Calculated properties

BP in F4̄3m, N_P at the (111) CTB, a rotation twin, charge 0 by r2SCAN (VASP) → Bader charge of N (on the site nearest the fault plane) -2.0 e, shortest N-B distance (on the site nearest the fault plane) 1.705 Å, displacement of N off its site (on the site nearest the fault plane) 0.01 Å, Bader charge of N (far from the fault) -2.0 e, shortest N-B distance (far from the fault) 1.703 Å, displacement of N off its site (far from the fault) 0.00 Å
zincblende GaAs, selenium atom occupying an arsenic lattice site adjacent to a nitrogen atom occupying an arsenic lattice site, charge +1, atom: N with 4 Ga at 2.03 to 2.09 Å, part of the defect by r²SCAN → Bader charge of N (ground state) -1.34 e
trimethylsilylated α-cristobalite SiO₂(101) (2.4 OSiMe3/nm², 2.4 OH/nm²), N atom (in a molecule with no bond to the surface; bonded to 2 C and Hf; one of 3 alike) of intact adsorbed HfCp(NMe2)3, coverage 0.61 per nm² by r2SCAN on r2SCAN+rVV10 geometries (remark: one of several forms of this termination) → Bader charge of N (ground state) -1.31 e, Bader charge of N (with the core hole, counting its charge) -1.20 e, adsorbate's gain of Bader electrons with the core hole (which overstates the charge transfer) 0.05, range of the initial-state N 1s shifts over the like atoms (highest less lowest) 0.15 eV
pristine (0001) facet of β-phase Si₃N₄, surface N atom (bonded to 2 Si, and to Si of the adsorbate; 0.2 Å below the adsorbate-free surface's top heavy atom) beside intact adsorbed SiH2(NHtBu)2, coverage 0.67 per nm² by r2SCAN on r2SCAN+rVV10 geometries (remark: the surface is metastable, as it has a lower form; partly dissociated, with a bond stretched by over 18%; at best metastable, as a reacted form is lower) → Bader charge of N (ground state) -2.30 e, Bader charge of N (with the core hole, counting its charge) -1.72 e